formula & symmetry & case & theory & result & measured \\
\hline
D019 WIr3 & P63/mmc & In substituting for W, 1 in 6 & r2SCAN+rVV10 & substitution energy E$_{sub}$ 0.86 eV & - \\
V$_{3}$PN & Cmcm & - & DFT-PBEsol & near-Fermi-level density of states (DOS, window half-width ≈ 0.2 eV) 0.738 states/eV per atom & - \\
La3Ga3Al & P-1 & neutral Al-on-La antisite (next to 2 Al, 6 Ga and 4 La), 28-atom cell & hybrid DFT (HSE06) & near-Fermi-level density of states (DOS, window half-width ≈ 0.4 eV) 0.445 states/eV per atom & - \\
NiNbO$_{4}$ & I4$_{1}$md & - & DFT (r2SCAN) & bulk modulus B$_{0}$ 194 GPa & - \\
PdZrWSe$_{6}$ & - & substitutional antimony impurity at the selenium site (SbSe) (site 4 of 6) in a sheet, 1 in 18 & DFT (LDA) & near-Fermi-level density of states (DOS, window half-width ≈ 0.4 eV) 0.291 states/eV per atom & - \\
Ag$_{3}$AuIn$_{4}$O$_{8}$ & R-3m & - & DFT (r2SCAN) & theoretical E$_{gap}$ 0.86 eV & - \\
Rh$_{5}$CoAl$_{4}$ & - & thin (110)-oriented layer, about 8 Å thick, with Cu for the outermost Al & DFT (r2SCAN) & magnetization M 0.41 μ_B/atom & - \\
ordered Hf$_{0.5}$Ti$_{0.5}$O$_{2}$ & Pnc2 & - & RS-DDH & theoretical maximum gap around the Fermi energy 5.173 eV; theoretical energy gap between occupied and unoccupied states 5.173 eV & Hf0.5Ti0.5O2 (orthorhombic, Pbcn): optical gap 3.42 eV (film, as deposited, indirect allowed transition, XPS Hf:Ti 0.48:0.52, optical absorption) \\